According to DFT-PBEsol, the (100) surface of Si5C (I-4m2) (7.1 Å film, hydrogen-capped) (remark: doubtful: the gap is so narrow that the bands may be crossed or inverted) has a theoretical band gap of 0.1 eV. At the DFT (r2SCAN) level, Cu3VSe2S2 (Cmm2, No. 35) shows a theoretical band gap of 1.0 eV. At the DFT-PBEsol level, Ni3Sn4(001) (C2/m, No. 12) (15.0 Å thick film) shows a theoretical band gap of 0.0 eV. In experiments on bulk Ni3Sn4 (C2/m), the band gap is 0 eV (metallic, no gap). At the DFT (r2SCAN) level, PbSnSeTe (R3m, No. 160) shows a theoretical band gap of 0.3 eV.